Calculated properties

crystal; system; functional; result
reactant adduct of the vapor-phase abstraction step HfI₄ + SiCl₃ → HfI₃ + SiCl₃I; doublet state; ωB97X-D3(BJ); "Hf-I distance (bond that the reaction breaks) 2.65 Å; Hf-I Mayer bond order (bond that the reaction breaks) 1.20; Si-I distance (bond that the reaction forms) 3.43 Å; Si-I Mayer bond order (bond that the reaction forms) 0.10"
exit-channel complex of the gas-phase HfHI₃ + SiH₄ → HfH₂I₂ + SiH₃I ligand exchange; total electron spin 0; ωB97X-D3(BJ); "Hf-I distance (bond that the reaction breaks) 2.95 Å; Hf-I Mayer bond order (bond that the reaction breaks) 0.45; Si-H distance (bond that the reaction breaks) 2.78 Å; Si-H Mayer bond order (bond that the reaction breaks) 0.03; Hf-H distance (bond that the reaction forms) 1.85 Å; Hf-H Mayer bond order (bond that the reaction forms) 0.94"